Simulation summary

When a (001) slab of Ta3Ga2B4 (tantalum gallium boride) (space group Immm) is calculated with r2SCAN (remark: on (001), with the saddle 0.09 eV below the gas), the kinetic barrier to dissociative adsorption of H2O gas with the r2SCAN meta-GGA is 0.00 eV.